{"formula": "La3YO6", "sg": "P3m1, #156", "case": "point defect V_O^{0} (site 5 of 6), 40-atom supercell", "xc": "GGA-PBEsol", "average outward breathing displacement of the defect's nearest neighbours [Å]": 0.076, "maximum host-atom displacement [Å]": 0.091}
{"formula": "Y3Si2I", "sg": "P-3m1, #164", "case": "point defect V_Si^{0}, 24-atom supercell", "xc": "GGA-PBEsol", "average outward breathing displacement of the defect's nearest neighbours [Å]": 0.011, "maximum host-atom displacement [Å]": 0.064}